A nearest-neighbor Ca_{La}–Si_{Al} pair in rhombohedral AlLaO3 (C1-symmetric defect with net charge 0) was studied in PBEsol at r2SCAN's lattice, where its mean distance from Si to 6 O neighbours (for the defect's Si) equals 1.820 Å.